Computed values

Ti₂SnBa₃O₉ in P4/mmm by PBEsol → hole mass (harmonic mean over directions) 1.130 m_e